DFT results

compound, space group, system, method, remark, result
amorphous InZnO_x (In/Zn = 1/1), -, "In atom (with a share of the trapped electrons; neighbours O at 2.22, 2.33 and 2.38 Å; nearest metal Zn at 3.20 Å; 1.74 Å from the defect) at an O vacancy (charge 0; the missing O was bonded to 2 In and 1 Zn; nearest metals In at 1.7 Å, Zn at 2.0 Å, In at 2.2 Å, In at 3.1 Å and Zn at 3.8 Å)", r2SCAN ΔSCF, not checked against measurements; a learned potential made the glass, core-level In 3d binding-energy shift (relative to its element's mean in the defect-free film) -0.13 eV
P21/c monoclinic phase of Hf₀.₅Zr₀.₅O₂ with Mg dopants at 3.12% of cation sites and charge-neutralizing O vacancies at 1.56% of sites, -, "clamped to the polar phase's (111) plane at -1% biaxial strain, in its own lowest orientation, one quasi-random Zr16Hf15MgO63 cell", HSE06 on r2SCAN+rVV10 geometries, not checked against measurements; the monoclinic phase is strongly distorted, energy relative to the polar Pca21 film 1.7 meV per formula unit
the reaction Ir(acac)(CO)2(g) + 2 AlI3(g) → IrAl(s) + Al(acac)I2(g) + 2 CO(g) + 2 I2(g), -, acac: acetylacetonate, CCSD(T) with measured sublimation enthalpies and rev-vdW-DF2's formation energy of the solid, -, reaction enthalpy at 298 K 0.80 eV
monoclinic hafnium zirconate, No. 7, "N–Mg complex (NO–MgHf), polar orthorhombic phase, Hf and Zr in alternate (001) planes, charge -1, on the O site with 2 Hf at 2.04 to 2.14 Å and 1 Zr at 2.17 Å, atom: O with 1 N at 1.52 Å, 1 Mg at 1.97 Å and 1 Zr at 2.12 Å, 1.5 Å from the defect", PBEsol ΔSCF on r2SCAN geometries, such values missed their lab check, core-level O 1s binding-energy shift (relative to the same site in the perfect crystal) 1.12 eV; core-level O 1s binding-energy shift (relative to the mean over O's sites in the perfect crystal) 0.89 eV
"Rh(CO)₂(ads) → Rh(CO)(ads) + CO(ads) on RhSi(011) with Si termination, MnP structure type, axes b < a < c", -, -, r2SCAN+rVV10//rev-vdW-DF2, this method puts whole depositions too far uphill, reaction energy (each species adsorbed separately) 0.66 eV
wurtzite GaN, P63mc, Si on N's site, HSE06, a further charge may be stable; not checked against measurements, highest stable charge 5 e; lowest stable charge -1 e
gas-phase dissociation S(OMe)2 → S(OMe) + OCH3, -, -, ωB97M-V//ωB97X-D3(BJ), not checked against measurements, bond dissociation energy at 0 K 2.71 eV
amorphous In-Ga-Zn oxide (In:Ga:Zn = 2:1:1), -, "O atom (bonded to 2 In and 1 Zn; 3.31 Å from the defect) at interstitial H (charge +1; as a hydroxyl; nearest metals In at 2.6 Å, In at 2.7 Å, In at 2.7 Å, Zn at 2.8 Å and Ga at 3.2 Å)", LAK on r2SCAN geometries, such values missed their lab check; a learned potential made the glass, quadrupole coupling C_Q of ¹⁷O 4.04 MHz
bare rutile SnO2(110), -, "ordered monolayer of the phosphonic acid C18H39O3P (R-PO(OH)2 → RPO3H* + H*, R = octadecyl, H* on a surface anion)", r2SCAN+rVV10 on rev-vdW-DF2 geometries, "not checked against measurements; sensitive to the slab's thickness; a small difference, which magnifies errors; at one density or more, a proton has passed between the heads, so the equation gives their average form; at one density or more, protons moved, so the layer isn't quite the equation's product", "reaction energy per added molecule (on going from 2.33 to 3.11 per nm², negative if favourable) -3.6 eV"
amorphous SiO₂ with 4.1×10¹⁴ OH/cm², -, "reaction O-H* + HfCl4 → O-HfCl3* + HCl at a full inhibitor layer of bis(dimethylamino)dimethylsilane (bound by SiMe2(NMe2)2 + H* → SiC4H12N* + C2H7N; 2.1 per nm²), less one molecule per cell,, 1.45 nm² cell", optB88-vdW//r2SCAN+rVV10, not checked against measurements; an unconfirmed saddle; one patch of a glass that a learned potential made; the reference layer relaxed to a lower form; the slab has a lower form, "transition-state energy (relative to the separated reactants) -0.46 eV; activation barrier (from the adsorbed state) 0.61 eV; shift of the transition-state energy by the inhibitor (inhibited less uninhibited surface, each at its best site) 0.23 eV"
clean (0001) facet of Ru, -, "(cyclopentadienyl)tris(dimethylamido)hafnium adsorbed on a full inhibitor layer of benzenethiol (bound by PhSH → C6H5* + S* + ½ H2; 1.9 per nm²), 1.57 nm² cell", r2SCAN+rVV10, not checked against measurements, molecular adsorption energy (negative if bound) -0.95 eV
cubic molybdenum, No. 229, interstitial Cl (Clᵢ) diffusion, r²SCAN, not checked against measurements, migration barrier for diffusion in three dimensions (without zero-point energy) 0.14 eV; migration barrier for diffusion in three dimensions (with zero-point energy) 0.12 eV